{"formula": "CaTlI₃", "case": "Hg(Tl) in a sheet, site fraction 1/6", "xc": "GGA-PBEsol", "substitution energy [eV]": 1.47}
{"formula": "LiFeTi₂O₆", "sg": "R3", "xc": "WC", "remark": "not the ground state; doubtful: it includes the strain energy of another functional's geometry", "formation energy from the elements [eV atom⁻¹]": -2.48}